Computed values

At the r²SCAN+rVV10 level, P21/c As2Se3(010) on R-3m KErS2(10-14) shows a work of interfacial separation of 0.39 J/m2, a shortest interfacial contact distance of 3.16 angstrom and a potential step due to the interface dipole of 0.42 eV.
According to r²SCAN+rVV10, ScSe (100)/PbZrO3 (001) (remark: this method failed a lab check: work of separation) has a work of interfacial separation of 1.02 J/m2.
At the r²SCAN+rVV10 level, TiAl (110)/ZnSe (100) (remark: this method failed a lab check: work of separation) shows a work of interfacial separation of 1.72 J/m2.
At the r²SCAN+rVV10 level, RuP2 (101)/cubic CdS (100) shows a work of interfacial separation of 1.58 J/m2, a shortest interfacial contact distance of 2.10 angstrom and a potential step due to the interface dipole of -1.21 eV.
According to r²SCAN+rVV10, P63/mmc BaAgP(10-10) on I-42m Cu2CdSnTe4(001) has a work of interfacial separation of 0.83 J/m2, a shortest interfacial contact distance of 2.31 angstrom and a potential step due to the interface dipole of -0.96 eV.
According to r²SCAN+rVV10, TiSi2 (111) [Fddd]/MgSb2O6 (100) (remark: this method failed a lab check: work of separation) has a work of interfacial separation of 2.49 J/m2.
According to r²SCAN+rVV10, F-43m CuCl(110) on F-43m AlP(110) has a work of separation (WoS) of 1.35 J/m2, a shortest interfacial contact distance of 2.17 angstrom and an interface dipole barrier of -0.49 eV.
According to r²SCAN+rVV10, bilayer Ga2SeS (remark: this method failed a lab check: work of separation) has an interlayer separation energy of 0.245 J/m2.
At the r²SCAN+rVV10 level, Fm-3m Co2FeSi(100) on I-42m Cu2HgGeS4(001) (remark: this method failed a lab check: work of separation) shows a work of interfacial separation of 1.87 J/m2.
At the r²SCAN+rVV10 level, InSe (0001) [P6_3/mmc]/InP (111)B shows a work of interfacial separation of 0.35 J/m2, a shortest interfacial contact distance of 2.68 angstrom and a potential step due to the interface dipole of -0.27 eV.
At the r²SCAN+rVV10 level, the Sr2TiO4 (001)/V (110) interface (remark: this method failed a lab check: a work of adhesion's change between two substrates) shows a work of separation (WoS) of 1.64 J/m2, an adhesion work (no more than twice the surface energy of the metal) of 1.64 J/m2 and an equilibrium contact angle of 116 degrees.
At the r²SCAN+rVV10 level, the Ta2O5 (111)/Pb (111) interface (remark: this method failed a lab check: a work of adhesion's change between two substrates) shows a work of separation (WoS) of 0.41 J/m2, an adhesion work (no more than twice the surface energy of the metal) of 0.41 J/m2 and an equilibrium contact angle of 97 degrees.
At the r²SCAN+rVV10 level, Ta(110) on HfN(110) (rock salt structure) shows a work of separation (WoS) of 3.90 J/m2, an adhesion work (no more than twice the surface energy of the metal) of 3.90 J/m2, an equilibrium contact angle of 69 degrees and a film–substrate separation of 2.16 angstrom.
According to r²SCAN+rVV10, Pnma PtGe(011) on Pbam Pb3O4(110) (remark: this method failed a lab check: work of separation) has a work of interfacial separation of 1.21 J/m2.
At the r²SCAN+rVV10 level, Pm-3m CoAl(110) on P63/m AcBr3(10-11) (remark: this method failed a lab check: work of separation) shows a work of interfacial separation of 0.53 J/m2.
According to r²SCAN+rVV10, AuSn (0001)/TbMg (110) has a work of interfacial separation of 2.55 J/m2, a shortest interfacial contact distance of 2.55 angstrom and a contact potential Vc of 0.44 eV.